Simulation summary

r2SCAN on HSE06 geometries gives a Mn–Zn defect pair (Mn_Ga–Zn_Ga) in GaN (charge 0, spin 3/2, about Cs symmetry, nucleus: Mn with 4 N at 1.81 to 1.94 Å, part of the defect and with the most spin) (remark: not checked against measurements) a manganese-55 quadrupolar coupling constant of 65.8 MHz.